Task: estimate the VASP (PBE) result for a 2H-AlGaN$_2$ layer (20 µm, 2.2e16 cm⁻³ doping).
Answer: V$_{BR}$ 1310 V, critical breakdown field 3.46 MV/cm, log₁₀ tunnelling current density at breakdown -3.94 A/cm² and impact ionisation threshold for holes 4.01 eV

Q: What does VASP (PBE) give for a 10 um, 5E16/cm3 doped 2H-C drift region?
A: The V$_{BR}$ is 777 V, the field required for an electron-initiated impact ionization coefficient of 10⁴/cm is 7.47 MV/cm, the drift velocity of electrons at breakdown is 1.44 10⁷ cm/s and the impact ionisation threshold for holes is 6.47 eV.

Task: estimate the VASP (PBE) result for a cubic (3C) SiC film 10 microns thick with a dopant density of 1 x 10^16 cm^-3.
Answer: V$_{BR}$ 377 V, drift velocity of electrons at breakdown 1.44 10⁷ cm/s and impact ionisation threshold for holes 2.65 eV

Task: estimate the VASP (mBJ) result for 1 µm of AlAs, doped to 1e15 cm⁻³.
Answer: V$_{BR}$ 50.6 V, ionization threshold energy for electrons 3.51 eV and field at which the hole ionization coefficient β equals 10⁴ cm⁻¹ 0.589 MV/cm